First-principles data

| Formula | Space group | Case | observed | Method | Remark | Result |
|---|---|---|---|---|---|---|
| AlNiFeTi | F-43m | - | - | HSE06 | doubtful | calculated energy gap 0.00 eV |
| Hg2CdMgSe4 | R3m | ordered R3m structure with 30% unlike-atom pairs | - | SevenNet-0+D3(BJ) (machine-learned potential) | - | volume 28.4 Å^3/atom |
| CdV | P2_1/m | - | - | r2SCAN | - | calculated energy gap 0.00 eV |
| pyrochlore V2Lu2O7 | - | at 8 GPa | V2Lu2O7 (cubic, Fd-3m) at ambient pressure: a = 9.923 Å | r2SCAN | - | unit-cell parameter a 9.807 Å; density 7.941 g/cm^3; mean nearest-neighbour distance 1.971 Å; minimum first-shell distance around O 1.913 Å; distance from oxygen to the furthest atom in its first coordination sphere 2.123 Å; volume strain ε_V -3.358 % |
| ZnCd5S5Se | Cm | - | - | PBEsol | - | hole effective mass m_h* harmonically averaged over directions 0.312 m₀ |
| BiSnAu | I4mm | lattice fixed to that of AgSnBi | - | LDA | doubtful | density of states within about 0.2 eV of the Fermi energy 0.494 states/eV per atom; average band velocity magnitude at E_F 7.548 10⁵ m/s |
| Pt2MnTi | P4/mmm | lattice fixed to that of ZrMnPt2 | - | WC | - | net magnetic moment μ 0.70 μB/atom |
| Co2Fe2Mn3 | Cm | - | - | MEAM (force field) | - | G_Hill 50.88 GPa; Hill Young's modulus E_H 138.1 GPa; Poisson's ratio (Hill) 0.357; polycrystalline longitudinal sound velocity 5.362 km s⁻¹; v_t (polycrystal) 2.530 km s⁻¹; elastic-constant Debye temperature T_D 372.6 K |
| Ti2PdNiSi4 | Pm | - | - | BEEF-vdW | - | formation enthalpy -0.48 eV atom⁻¹ |
| Y4AsP2Se | P2/m | - | - | PET-MAD-S 1.6 (machine-learned potential) | - | softest optical mode frequency at q = 0 (negative if unstable) 91.19 cm^-1 |
| Sn4GeS4Se | R3m | - | - | PBEsol | - | formation enthalpy -0.41 eV atom⁻¹ |
| PtZr3Hf3Sb2 | P-62m | +0.5% (11-20) biaxial strain | - | r2SCAN | - | volume 21.7 Å^3/atom |
| In3AuZr2 | R-3m | - | - | PBEsol | - | density of states within about 0.2 eV of the Fermi energy 0.588 states/eV per atom |
| Pt3Er | Pm-3m | - | - | PBEsol | - | compression modulus 199 GPa |
| GaAu3Ca2 | R-3m | - | - | PBEsol | - | c33 141.4 GPa; c44 28.00 GPa; Poisson's ratio (Hill) 0.346; polycrystalline longitudinal sound velocity 3.528 km s⁻¹; v_t (polycrystal) 1.714 km s⁻¹; elastic-constant Debye temperature T_D 210.7 K |
| MoTi3C3N | R3m | - | - | HSE06 | - | density of states within about 0.2 eV of the Fermi energy 0.293 states/eV per atom |